Simulation summary

1. Co3(P2O7)2 [P21/c]: r2SCAN+U theoretical Eg^dir 0.21 eV
2. Ba6Mg7F26 [Immm]: HSE06 hybrid DFT theoretical Eg^dir 9.32 eV, theoretical energy gap including spin-orbit interaction 9.31 eV
3. monoclinic CaCF [C2/m, no. 12]: r2SCAN meta-GGA theoretical Eg^dir 3.85 eV
4. monoclinic ZrCu2TlF8 [C2/m, no. 12]: HSE06 hybrid DFT theoretical Eg^dir 0.50 eV
5. monoclinic V4O5F7 [P21, no. 4]: HSE06 hybrid DFT theoretical Eg^dir 2.87 eV
6. orthorhombic PdCuRbF5 [Imma, no. 74]: r2SCAN+U theoretical Eg^dir 0.50 eV
7. CsTl2ZnF5 [I4/mcm]: HSE06 hybrid DFT theoretical Eg^dir 4.26 eV, theoretical energy gap including spin-orbit interaction 4.13 eV, theoretical Eg^dir (with SOC) 4.16 eV
8. trigonal Zn2HgCs3F9 [P-3m1, no. 164]: HSE06 hybrid DFT theoretical Eg^dir 4.53 eV, theoretical energy gap including spin-orbit interaction 4.14 eV, theoretical Eg^dir (with SOC) 4.48 eV